{"compound": "SiMe3Cl adsorbed on hydroxylated wurtzite ZnO(10-10), with 3.0 terminal OH, 3.0 bridging OH and 3.0 H2O per nm²", "system": "coverage 0.75 per nm², intact", "method": "r2SCAN+rVV10", "remark": "at best metastable, as a reacted form is lower in r2SCAN+rVV10", "shortest nonbonded distance from adsorbate Cl to surface Zn [Å]": 3.56, "largest change in Si-Cl bond length on adsorption [Å]": 0.018}